Computed values

crystal	system	functional	remark	⁶⁷Zn quadrupole coupling constant (C_Q) [MHz]
amorphous indium zinc oxide with an atomic In:Zn ratio of 1:5	Zn atom (bonded to 4 O; 2.58 Å from the defect) at interstitial H (charge +1; as a hydroxyl; nearest metals Zn at 2.4 Å, Zn at 2.4 Å, Zn at 2.5 Å, Zn at 2.6 Å and Zn at 2.7 Å)	LAK on r2SCAN geometries	such values missed their lab check; a learned potential made the glass; includes a lasting rearrangement of the glass	19.5